Calculated properties

Task: estimate the r2SCAN result for Al₂InB₂As₅ [#1] (P1-type order, 50% pairs of dissimilar atoms).
Answer: E − E(Cm order, 37% unlike pairs) 10.99 meV/atom

Q: What does HSE06 give for Fr₅BrClI₃ [#2] (P1-type order, 42% pairs of dissimilar atoms) (remark: doubtful: it includes the strain energy of another functional's geometry)?
A: The E − E(Cm order, 37% unlike pairs) is 0.614 meV/atom.

Task: estimate the r2SCAN result for MgCd3ZnS3Se2 [P1] (P1 order with 47% unlike pairs).
Answer: E − E(Cm order, 37% unlike pairs) -10.95 meV/atom